Simulation summary

Co3Si (Fm-3m) | DFT-r2SCAN | wavelength (dip in reflectance) 410 nm | reflectance (dip in reflectance) 40 %
Sn3Pt4ZrSr2 (P-4m2) | DFT-r2SCAN | wavelength (dip in reflectance) 630 nm | reflectance (dip in reflectance) 45 %